First-principles data

HfNb2C2 in C2/m, Zr substituting for Hf, 1 in 7 | r2SCAN+SOC (remark: doubtful: it includes the strain energy of another functional's geometry) | substitution energy 0.00 eV